When a Zn atom (bonded to 4 O; 3.22 Å from the defect) at an O vacancy (charge 0; the missing O was bonded to 3 In; nearest metals In at 2.0 Å, In at 2.1 Å, In at 2.3 Å, In at 2.9 Å and Zn at 3.2 Å) in In-Ga-Zn oxide (amorphous, 10:1:1 metal atomic ratio) is calculated with HSE06 on r2SCAN geometries (remark: such values missed their lab check; a learned potential made the glass; it may ionize in a larger cell; the sign means little, as η is near 1), the ⁶⁷Zn NMR quadrupolar coupling parameter C_Q is 17.4 MHz.
When hydrolytic cleavage of the aluminum–arsenic bond of the AlAs model compound AlCl2(H2O)-AsH2 by H3O⁺ in aqueous acid (3 additional explicit water molecules, 1 M etchant, hydrolysis) is calculated with ωB97M-V/SMD//B3LYP-D4 (remark: this method missed its lab check; in ωB97M-V/SMD it lies below a neighboring minimum, so is no barrier from that side; includes the metal's uptake of water; the metal may hold too few waters), the ΔG‡(TS2) with respect to the separated reactants for Al–As bond scission at 25 °C is -65.0 kJ mol⁻¹.
We ran ωB97M-V//r2SCAN+rVV10 on the reaction N-H* + Ru(EtCp)(dmpd) → N-Ru(dmpd)* + EtCpH (Ru(EtCp)(dmpd) = (2,4-dimethylpentadienyl)(ethylcyclopentadienyl)ruthenium) at a full inhibitor layer of acetic acid (bound by AcOH + NH2* → C2H3O2* + NH3; 4.3 per nm²), less one molecule per cell, on amorphous Si3N4 with 4.3 NH2 and 4.3 NH per nm² (1.16 nm² cell) (remark: not checked against measurements; its edge-sharing tetrahedra may be unusually reactive; one patch of a glass that a learned potential made; the slab has a lower form) and found that its reaction energy from the separated reactants to the separated products is 1.86 eV.
We ran a mean-field microkinetic model on optB88-vdW//rev-vdW-DF2 (worse than guessing on published processes) on the Al-terminated TiAl(110) surface (γ phase) exposed in turn to TiI4, AlI3 and H2 during thermal ALD of TiAl (doses: 10 Pa for 2 s then 100 Pa for 10 s then 100 Pa for 10 s, with 5 s purges) (remark: this model missed its lab check; saturation is unsure, as dense layers rebuild the surface; no growth of TiAl; that may be false, as this functional puts deposition too far uphill) and found that its net Al GPC at 100 °C is 0.00 atoms/nm² and its net Ti GPC at 100 °C is 0.00 atoms/nm².